Formula	Space group	Case	Theory	Result
Co2B3	P63/mmc	-	DFT-r2SCAN	DOS near EF (about ±0.2 eV) 0.443 states/eV per atom
Li5HF4	R-3m	+3% biaxial strain in the (0001) plane	PET-MAD-S 1.6+D3(BJ) (machine-learned potential)	average volume per atom 8.2 A^3/atom